| Crystal | Space group | Case | Theory | Remark | Result |
|---|---|---|---|---|---|
| β-Si₃N₄(0001) functionalized with NH₂ at 6.0/nm² and NH at 6.0/nm² | - | band of the antisymmetric Mo-Cl stretch of Cl bonded to Mo (one mode per cell) at the reacting site after the step N-MoCl4* + NH3 → N-MoCl3(NH2)* + HCl (earlier: MoCl5 binds at N-H and loses Cl as HCl; one surface proton had also moved), 1.5 nm² cell | rev-vdW-DF2 | not checked against measurements; the product may have lower forms; less sure, as it couples to atoms that were held | IR intensity per cell with the field normal to the surface 0.6 km/mol |
| interstitial In in a-SiOₓ with stoichiometry parameter x = 1.75 | - | mean over cells' lowest sites | DD-PBE0 on r2SCAN geometries | not checked against measurements; the glass is a bond-switching model | (0/+1) CTL above the VBM 5.16 eV |
| the reaction H2* → 2 H* on Si-terminated tetragonal MoSi2(112) precovered with 8.1 Cl per nm² | - | 1.24 nm² cell | harmonic transition-state theory on rev-vdW-DF2 | this method missed its lab check on clean surfaces' barriers; the layer has a lower arrangement that the search missed; the surface itself rearranges; counts from the reactant's rearranged layer; may include a further rebuilding of the surface; DFT didn't follow the whole path | log10 of the reactive sticking probability at 300 °C, assuming no blocking by the layer -8.7 |
| clean monoclinic HfO₂(1̄11) slab | - | Al atom (bonded to 3 C, and to O of the surface) of intact adsorbed AlMe3, coverage 0.76 per nm² | r2SCAN on r2SCAN+rVV10 geometries | - | Bader charge on Al in the ground state 2.34 e; Q_Bader of Al (final state, incl. core-hole charge) 2.48 e; increase in the adsorbate's Bader electron population with the core hole (an overestimate of the charge transfer) 0.21 |
| sapphire (alumina) | - | C-on-Al substitution adjacent to a Ge-on-Al substitution (CAl–GeAl), charge +1, spin 1/2, about C3 symmetry, nucleus: Al with 6 O at 1.84 to 1.97 Å, 2.84 Å from the atom with the most spin, mean of 3 alike | PBEsol on HSE06 geometries | - | ²⁷Al CQ 5.52 MHz; net unpaired spin inside the atomic Voronoi polyhedron 0.002 electrons |
| beta-gallium oxide | - | Ca-on-Ga substitution adjacent to a Li-on-Ga substitution (CaGa–LiGa), in its lowest form at each charge | HSE06 hybrid DFT | not checked against measurements | (-2/-1) CTL above the VBM 2.19 eV; pressure coefficient of the (-1/-2) transition level relative to the valence band maximum 8 meV/GPa; pressure coefficient of the (-1/-2) transition level relative to the conduction band, as depth below the CBM 38 meV/GPa |
| interstitial hydrogen near the interface between Si₃N₄ and Si(111) | - | 0.9 Å into the amorphous Si3N4 from interface 1, bonded to 1 N at charge +1, bonded to 1 N at charge -1 | HISS | one site in one model; the H stays a proton, with its electrons on the stack's own atoms; the same calculation in HSE06 missed its lab check | effective electron correlation energy, U_eff, of the defect in charge state 0 -0.91 eV |
| the gas-phase dissociation YCp2(SiH3) → YCp(SiH3) + Cp | - | - | r2SCAN-D4//ωB97X-D3(BJ) | not checked against measurements | bond strength (BDE, 0 K) 4.52 eV |
| interfacial N dangling bond backed by three Ga, with F added, in SiO₂ on the polar faces of GaN | - | 1.1 Å into the GaN from interface 2, the N face, (000-1), of GaN against SiO2 | HSE06 hybrid DFT | one site in one model; the site was built around H, so may be tight; a lower structure may be missing; a nearby site is lower; a lower state of another sort isn't counted; not checked against measurements | Eb(F) at constant q = 0 (vs. free F atom, Eb > 0 means bound) 1.44 eV |
| indium zinc oxide (amorphous, 5 In per 1 Zn) | - | O atom (bonded to 2 In and 2 Zn at 1.97 to 2.28 Å), defect-free, quenched sample 4 | LAK on r2SCAN geometries | such values missed their lab check; a learned potential made the glass; the sign means little, as η is near 1 | nuclear quadrupole coupling constant C_Q of ¹⁷O -3.05 MHz |
| zirconium-substituted rock-salt MgO with 2 Mg vacancies, 2 Zr for Mg per 16 formula units | - | lowest arrangement found, stress-free, space group C2/m, pseudocubic axes a ≤ b ≤ c, single domain at 0 K and fixed strain | DFT-LDA | the same calculation in r2SCAN+rVV10 missed its lab check; r2SCAN+rVV10 misses the rise in permittivity seen in real (Be,Mg)O films | lowest eigenvalue of ε(0) 10.0; median eigenvalue of the static permittivity tensor εs 13.3; ε_static (largest eigenvalue) 14.7 |
| pristine rhodium (111) substrate | - | F atom (bonded to 3 Rh of the surface; one of 2 alike) of the adsorbed product of the step WF5* → WF4* + F* (earlier: WF6 dissociates at its bond to F), coverage 1.01 per nm² | RPBE ΔSCF on r2SCAN+rVV10 geometries | its lab check passed, but had no case like this; the product may have lower forms | BE(F 1s) relative to the Fermi edge with single-line experimental calibration 682.70 eV |
| Nb | Im-3m | Cl migration by the interstitial mechanism | r2SCAN+rVV10 on rescaled r2SCAN geometries | not checked against measurements | activation barrier for 3D migration neglecting zero-point vibrational energy 1.08 eV; migration energy Em for three-dimensional diffusion including r2SCAN ZPE 1.06 eV |
| 4-layer stack of MoSi2N4 in AbBcBbA BcCaCcB CaAbAaC BcCaCcB stacking | - | sites lettered from the bottom, anions in capitals | DFT-LDA | not checked against measurements | a (fixed at the monolayer value) 2.878 Å; electrostatic potential step Δφ across the slab (vacuum above minus below) 136.4 mV; 2D electric polarization along the upward surface normal 1.208 pC/m |
| dissociation of adsorbed HCl into adsorbed Cl and H on Al-terminated Al₃Ta(110) precovered with 8.6 Cl per nm² | - | 1.4 nm² cell | harmonic transition-state theory on rev-vdW-DF2 | this method missed its lab check on clean surfaces' barriers; the surface itself rearranges; the layer has a lower arrangement that the search missed; may include a further rebuilding of the surface | decadic logarithm of the forward rate coefficient in s⁻¹ at 200 °C 5.0; decadic logarithm of the forward rate coefficient in s⁻¹ at 300 °C 6.2; decadic logarithm of the forward rate coefficient in s⁻¹ at 400 °C 7.0 |
| CuAu-I ordered InGaAs₂ | - | Pd-on-Ga substitution (PdGa), net spin 1 μB at charge 0 and 0 μB at charge -1 | HSE06 hybrid DFT | from an extrapolated curve; such barriers missed their lab check, and real ones can be far lower | classical barrier to hole trapping by the defect in charge state -1, from configuration-coordinate curves 0.10 eV |
| CH₂OH adsorbed on the Ru(101̄5) surface with 1.8 preadsorbed Cp ligands per nm² | - | 1.69 nm² cell | rev-vdW-DF2 | this method missed its lab check on clean surfaces; the clean surface's cell may differ in width | weakening of adsorption relative to the clean surface (positive if weaker) 0.35 eV |
| a-InGaZnO (In:Ga:Zn = 1:2:1) | - | O atom (bonded to 1 In, 1 Ga and 2 Zn; 3.32 Å from the defect) at interstitial H (charge +1; as a hydroxyl; nearest metals In at 2.6 Å, Zn at 2.7 Å, In at 2.8 Å, Zn at 2.9 Å and In at 3.0 Å) | r2SCAN meta-GGA | such values missed their lab check; a learned potential made the glass; the sign means little, as η is near 1 | nuclear quadrupole coupling constant C_Q of ¹⁷O 3.28 MHz; asymmetry ηQ of the quadrupole coupling tensor 0.98 |
| an O vacancy near the interface of HfO2/SiO2 on Si(001) | - | 0.9 Å into the amorphous HfO2 from interface 3, the second interface of SiO2 with HfO2, at a site bonded to 2 Hf + 1 Si | HSE06 hybrid DFT | one site in one model; shallow levels aren't counted; includes a wider rearrangement of the stack; its rebonding leaves an atom further out short of a bond; a lower structure may be missing | stable defect charge at EF − EV = 0, with EV that of Si 2 e; most stable charge state for a Fermi level at the Si conduction-band edge 0.00 e |
| indium gallium oxide (amorphous, 1 In per 1 Ga) | - | Ga atom (bonded to 5 O; 3.78 Å from the defect) at an O vacancy holding one H (charge +1; as H on metal; the missing O was bonded to 2 In and 2 Ga; nearest metals Ga at 1.6 Å, In at 2.2 Å, In at 2.3 Å, Ga at 2.6 Å and Ga at 3.6 Å) | LAK on r2SCAN geometries | such values missed their lab check; a learned potential made the glass | gallium-71 quadrupolar coupling C_Q -15.9 MHz |
| interstitial Ir in a-SiOₓ with stoichiometry parameter x = 1.5 | - | charge +1, mean over cells' lowest sites | r2SCAN meta-GGA | the glass is a bond-switching model | net magnetic moment (spin) 0.0 μB |
| partially F-terminated AlN(0001) (three F to every four top Al atoms) | - | surface F atom (bonded to Al, and to In of the adsorbate; 0.1 Å below the adsorbate-free surface's top heavy atom) beside intact adsorbed InMe3, coverage 1.00 per nm² | r2SCAN+rVV10 | the slab has an unscreened polarization field; partly dissociated, with a bond stretched by over 18%; at best metastable, as a reacted form is lower; a bond of the surface opens | bond distance R(F–Al) 1.73 Å; surface–adsorbate F–In bond length 2.20 Å |
| (101) surface of α-cristobalite SiO₂ with a single-silanol density of 4.9 nm⁻² | - | O atom (in CH3O3S; bonded to S) of the adsorbed product of the step OH* + MeSO3H → O3SMe* + H2O, coverage 0.61 per nm² | r2SCAN ΔSCF on r2SCAN+rVV10 geometries | not checked against measurements; the product may have lower forms | O 1s XPS chemical shift from O bound to S in gas-phase methanesulfonic acid (MSA) -0.23 eV |
| gaseous Mn(OAc) | - | name: (acetato)manganese | G0W0@ωB97X-D3(BJ)//ωB97X-D3(BJ) | not checked against measurements | electron binding energy of occupied level 19, numbered downward from the highest with degenerate levels taken together 33.2 eV |
| amorphous In-Ga-Zn oxide (In:Ga:Zn = 3:1:1) | - | O atom (bonded to 3 In and 1 Zn; 3.55 Å from the defect) at an O vacancy (charge +2; the missing O was bonded to 4 In; nearest metals In at 2.2 Å, In at 2.4 Å, In at 2.5 Å, In at 2.8 Å and Zn at 3.3 Å) | r2SCAN meta-GGA | such values missed their lab check; a learned potential made the glass; includes a lasting rearrangement of the glass | nuclear quadrupole coupling constant C_Q of ¹⁷O 3.14 MHz; asymmetry ηQ of the quadrupole coupling tensor 0.74 |
| (Ca, Nb) co-doped layered hexagonal GaN with 33.3% Ca and 16.7% Nb on the cation sites, layers held flat | - | stress-free, one quasi-random Ga24Ca16Nb8N48 cell | r2SCAN meta-GGA | not checked against measurements | lattice parameter a 3.707 Å; c-axis lattice parameter 4.510 Å |
| bare rutile TiO2(110) | - | ordered monolayer of the carboxylic acid C12H24O3 (R-COOH → RCOO* + H*, R = 11-hydroxyundecyl, H* on a surface anion), 2.61 molecules per nm², 1 per cell | rev-vdW-DF2 | this kind of calculation missed its lab check; sensitive to the slab's thickness | film thickness from the topmost atom of the uncoated substrate to the topmost atom of the monolayer, ignoring hydrogen 8.7 Å |
| a-InGaZnO (In:Ga:Zn = 2:1:3) | - | Zn atom (bonded to 4 O at 1.89 to 2.00 Å), defect-free, quenched sample 3 | LAK on r2SCAN geometries | such values missed their lab check; a learned potential made the glass | ⁶⁷Zn NMR quadrupolar coupling parameter C_Q -19.6 MHz |
| hafnium silicate (HfSiO₄) | #141 | P-on-Si substitution adjacent to an Y-on-Hf substitution (PSi–YHf), in its lowest form at each charge | HSE06 hybrid DFT | the supercell may bias an open shell's anisotropy; not checked against measurements | change in defect formation energy at -1.5% volumetric strain under hydrostatic deformation, charge state +1, Fermi level at the VBM 155 meV; change in defect formation energy at +1.5% volumetric strain under hydrostatic deformation, charge state +1, Fermi level at the VBM -172 meV; formation enthalpy change of the defect in charge state +1 with +2% equibiaxial strain in the (001) plane, Fermi energy at the valence-band edge -435 meV; change in defect formation energy at -1% strain under uniaxial stress along [100] for charge state +1, most favorable orientation, Fermi level at the VBM 86 meV; change in defect formation energy at +1% strain under uniaxial stress along [100] for charge state +1, most favorable orientation, Fermi level at the VBM -126 meV |
| a-InGaZnO (In:Ga:Zn = 2:1:2) | - | O atom (neighbours Ga at 1.87 Å (which has 4 O), Zn at 2.01 Å (5 O), In at 2.16 Å (5 O); 2.61 Å from the defect) at interstitial H (charge -1; as H on metal; nearest metals Zn at 1.6 Å, Ga at 1.8 Å, In at 2.8 Å, In at 3.1 Å and In at 3.3 Å) | r2SCAN ΔSCF | not checked against measurements; a learned potential made the glass; usually not the lowest form at this charge; without the cell's charged background, about 0.2 eV higher per unit of positive charge | O 1s binding energy relative to the average for oxygen in the defect-free film -0.82 eV |
| sublimation 1/2 Hf2(acac)2(OiPr)6(s) → HfC14H28O5(g) | - | molecular crystal, space group P-1, 1 formula unit per primitive cell, hypothetical packing copied from the Zr analogue | r2SCAN+rVV10//rev-vdW-DF2 | the same calculation in rev-vdW-DF2 missed its lab check on differences between like compounds | static-lattice sublimation energy 192.8 kJ mol⁻¹; molar enthalpy of sublimation at T = 298 K 189.0 kJ mol⁻¹ |
| gas-phase ligand-exchange reaction SiHCl₃ + GeH₄ → SiH₂Cl₂ + GeH₃Cl | - | - | transition-state theory with Eckart tunneling on ωB97M-V//ωB97X-D3(BJ) | not checked against measurements | log10 of the fraction of collisions leading to reaction at 100 °C (high-pressure limit) -31.5; log10 of the fraction of collisions leading to reaction at 200 °C (high-pressure limit) -25.6; log10 of the fraction of collisions leading to reaction at 300 °C (high-pressure limit) -21.7; log10 of the fraction of collisions leading to reaction at 400 °C (high-pressure limit) -19.0 |